orthorhombic La(TeO3)Cl (space group Pnma, orthorhombic) / r²SCAN / E_above_hull: 0.0 meV atom⁻¹ / E_coh per atom: 4.99 eV per atom / crystallographic density D_x: 4.38 g/cm3 / spin-orbit-corrected formation energy per atom: -2.316 eV per atom
rhombohedral scandium bromide (space group R-3, rhombohedral) / r2SCAN+rVV10 / dE_g/dP: -191 meV/GPa / computed slope of E_g versus the natural logarithm of volume: 2.95 eV / computed direct-gap volume deformation potential a_V: 1.10 eV / bulk modulus under hydrostatic loading: 15.4 GPa
RbPuGeS4 (space group P-1) / r2SCAN+rVV10 / electron effective mass along a direction 9° from [1−10]: 5.1 m₀ / electron effective mass along a direction 8° from [110]: 35 m₀
monoclinic RbCeF5 (space group C2/c, monoclinic) / r2SCAN shifted to the HSE06 gap / long-wavelength refractive index: 1.60 / electronic dielectric constant: 2.57 / index of refraction n for 589 nm light: 1.63 / birefringence Δn at long wavelengths: 0.059 / 589 nm birefringence: 0.064 / Abbe number V_d: 29
tetragonal Ca2MgNi3As4 (space group P-4m2, tetragonal) / r²SCAN / single-crystal elastic constant C11: 136 GPa / single-crystal elastic constant C12: 62.0 GPa / single-crystal elastic constant C13: 69.0 GPa / single-crystal elastic constant C33: 153 GPa / single-crystal elastic constant C44: 49.8 GPa / single-crystal elastic constant C66: 32.8 GPa
Y6MgRh2 (space group Immm) / r²SCAN / volume-normalised absorption cross-section of a small spherical particle in water over 400–700 nm: 19 μm²/μm³ / volume-normalised absorption cross-section of a small spherical particle in water over 700–1350 nm: 5.6 μm²/μm³
tetragonal Au2TiAl (space group P4/mmm, tetragonal) / r²SCAN / mean imaginary part of the interband dielectric function from 800 to 2500 nm: 23
Cs3Pu2O7 (space group I4/mmm) / r²SCAN / net magnetic moment μ: 0.00 μB per atom